Simulation summary

At the r2SCAN meta-GGA level, Mg2ZnO3 (space group P-3m1, #164) (+0.8% uniaxial strain along [1-100]) shows an average electron effective mass of 0.34 mₑ.
At the DFT (PBEsol) level, wurtzite MgO (space group P63mc) (+4.5% shear strain between [11-20] and [1-100]) shows a lowest optical phonon frequency at Γ (imaginary shown as negative) of 185.4 cm-1, an ε∞ (isotropic average) of 3.015 and a directionally averaged long-wavelength refractive index of 1.736. Experiment gives unstrained MgO (Fm-3m) an electronic permittivity of 2.95 (table mostly at 300 K) and a refractive index of 1.74 (at 589 nm).
According to SevenNet-l3i5 (machine-learned potential), Mo2Ag2Cu (space group I4mm, #107) has a C44 of 85.69 GPa.
At the PBE+U level, Ag3Fe3MnO8 (space group R-3m, #166) shows a lattice constant a of 6.031 Å and a lattice constant c of 17.75 Å.
According to WC, ThHg2 (space group P63/mmc) (-3.6% biaxial strain in the (10-10) plane, other dimensions held) has a theoretical band gap Eg of 0.00 eV.
According to DFT (PBEsol), ScInN2 (space group R-3m, #166) (-2.25% uniaxial strain along [0001], other dimensions held) has a strain energy per atom of 6.848 meV/atom and a longitudinal stress in uniaxial tension (+) or compression (−) of -8.316 GPa.
According to DFT (PBE), gamma-WO3 has an enthalpy of formation of -2.17 eV per atom. When it is measured, the formation enthalpy is -840 kJ/mol (yellow, 298 K).
At the r2SCAN meta-GGA level, TaNb2TiCo8 (space group P3m1, #156) (+1.5% uniaxial strain along [0001]) (remark: doubtful) shows a DOS near EF (about ±0.4 eV) of 1.277 states/eV per atom, a spin polarization P close to the Fermi level of -18.82 % and a maximum local spin moment of 1.619 Bohr magnetons.
According to DFT (PBE), Ni5S8 (space group C2/m, #12) has an average first-shell bond length around the S site of 2.304 Å.
According to DFT (PBE), AgCo7O8 (space group R-3m, #166) (+1.5% uniaxial strain along [0001]) has an average lateral strain of -0.712 %.
According to MACE-MPA-0 (machine-learned potential), TiSiO4 (space group Cmmm) (+2.4% uniaxial strain along [100]) has a strain energy per atom of 6.551 meV/atom and a longitudinal stress in uniaxial tension (+) or compression (−) of 9.269 GPa.
At the DFT (PBEsol) level, PtFe3 (space group P4/mmm, #123) shows a lowest optical phonon frequency at Γ (imaginary shown as negative) of 138.3 cm-1.